First-principles data

Crystal, Symmetry, Case, Method, Remark, Result, observed
monoclinic LuAlO3, "C2/m, no. 12", at 2 GPa, PET-OMat-S+D3(BJ) (machine-learned potential), -, mean atomic volume 11.1 Å^3/atom, -
orthorhombic CaIn2Al2, "Imm2, no. 44", -, PET-OMat-S (machine-learned potential), doubtful: it relaxed to a cell whose proportions differ from the given one's by over 8%, heat of formation -0.16 eV per atom, -
cubic Sn5Si3, "P-43m, no. 215", -, DFT (r2SCAN), -, heat of formation 0.14 eV per atom, -
bcc Cs, -, -, DFT (PBEsol), -, mean density of states in a window of roughly ±0.2 eV centred on E_F 1.277 states/eV per atom; mean Fermi velocity ⟨v_F⟩ 5.315 10⁵ m/s; isotropic shear modulus μ (Hill approximation) 0.69 GPa; polycrystalline Young's modulus (Hill) 1.87 GPa; elastic stiffness coefficient c11 2.34 GPa; elastic stiffness coefficient c12 1.93 GPa, "shear modulus = 0.67 GPa (bcc, 298 K, annealed), Young's modulus = 1.72 GPa (bcc), C11 = 2.47 GPa (bcc), C12 = 2.1 GPa (bcc, 298 K)"